First-principles data

| Formula | Case | Theory | Remark | Apparent activation energy relative to the gas-phase reactant [eV] |
|---|---|---|---|---|
| the reaction HCOOH* → HCOO* + H* on Mo(110) precovered with 1.7 (CH3)3CN per nm² | 1.75 nm² cell | RPBE//rev-vdW-DF2 | any barrier to entering the layer is left out; further bonds break past the saddle | -0.17 |
| conversion of adsorbed CH3OH to adsorbed CH3O plus adsorbed hydrogen on Ru(10-15) covered beforehand by 2.2 TMM per nm² | 1.35 nm² cell, tmm: trimethylenemethane | RPBE//rev-vdW-DF2 | the layer has a lower arrangement that the search missed; counts from the reactant's rearranged layer; the top may be too high, as its layer is in a higher form than the reactant's; the search may have missed a lower arrangement of the layer; any barrier to entering the layer is left out | 0.22 |